r²SCAN+rVV10 gives hexagonal ordered Sn1.5Ge1.5N4 in P-6 (remark: doubtful) a hole effective mass (harmonic mean over directions) of 1.586 m0.

DFT-PBE gives trigonal LiAlS2 in P3m1 (remark: doubtful) a hole effective mass (harmonic mean over directions) of 0.958 m0.

DFT (r2SCAN) predicts that ScBa2NbO6 in Amm2 (on the lattice of ScPb2NbO6) (remark: doubtful) has a hole effective mass (harmonic mean over directions) of 1.671 m0.

DFT (r2SCAN) predicts that orthorhombic ZnIn2S4 in Aem2 (remark: doubtful) has a hole effective mass (harmonic mean over directions) of 0.636 m0.

DFT-PBE predicts that Ag2CO3 in P-1 (on the lattice of Na2CO3) has a hole effective mass (harmonic mean over directions) of 1.351 m0.

DFT (LDA) gives orthorhombic ordered Ba0.5Sr0.5ZrO3 in Amm2 (under uniaxial strain of -1.5% in the [010] direction) a hole effective mass (harmonic mean over directions) of 1.305 m0.

DFT (r2SCAN) predicts that tetragonal ordered Al2BiAs0.5Sb0.5 in P-42m has a hole effective mass (harmonic mean over directions) of 0.124 m0, a G_VRH of 31.65 GPa, a polycrystalline Young's modulus (Hill) of 79.43 GPa, a single-crystal elastic constant C11 of 83.11 GPa and a single-crystal elastic constant C12 of 39.74 GPa.

TASK gives Mg2HfGeO6 in R3 (remark: doubtful) a hole effective mass (harmonic mean over directions) of 1.480 m0.

DFT (LDA) predicts that tetragonal BaSrOSe in P4/mmm (remark: doubtful) has a hole effective mass (harmonic mean over directions) of 1.080 m0.

DFT (LDA) gives BaSrOS in P4/mmm a hole effective mass (harmonic mean over directions) of 1.020 m0.

PBE+D3(BJ) gives hexagonal B4N3P in P-6m2 (remark: doubtful: the gap is so narrow that the bands may be inverted) a hole effective mass (harmonic mean over directions) of 0.060 m0.

DFT-PBE gives ZrVCl6 in Fm-3m (remark: not the ground state) a hole effective mass (harmonic mean over directions) of 2.957 m0, a G_VRH of 22.51 GPa, a polycrystalline Young's modulus (Hill) of 57.81 GPa, a single-crystal elastic constant C11 of 109.9 GPa, a single-crystal elastic constant C12 of 11.93 GPa and a single-crystal elastic constant C44 of 12.57 GPa.

DFT-PBEsol predicts that a 2D sheet of ordered W0.5Mo0.5S2 (-0.75% in-plane uniaxial strain perpendicular to the shortest lattice vector) has a hole effective mass (harmonic mean over directions) of 0.493 m0, a strain-induced change in total energy of 0.779 meV per atom and a uniaxial membrane stress (negative in compression) of -1.079 N/m.

DFT-PBE predicts that monoclinic Ge3Hf3N8 in C2 has a hole effective mass (harmonic mean over directions) of 0.895 m0.

PBE+D3(BJ) gives orthorhombic GeSi2O6 in C222 ((010) in-plane biaxial strain of +1.6%) (remark: doubtful) a hole effective mass (harmonic mean over directions) of 2.946 m0.

DFT-PBE predicts that InSc2GaN4 in I-4m2 (+4.5% shear strain between [100] and [001]) (remark: doubtful) has a hole effective mass (harmonic mean over directions) of 0.436 m0.